monoclinic ZrO2, substitutional C on the O site next to substitutional Ta on the Zr site, charge 0, spin 1/2, on the O site with 4 Zr at a mean 2.21 Å, about C1 symmetry, nucleus: Zr with 6 O at 2.04 to 2.31 Å and 1 C at 2.25 Å, 2.25 Å from the atom with the most spin by PBEsol on HSE06 geometries (remark: hardly checked against measurements for such a metal; this charge is never the stable one; the isotropic part lacks core polarization) → axial ⁹¹Zr hyperfine coupling b (A∥ = a + 2b) -6.04 MHz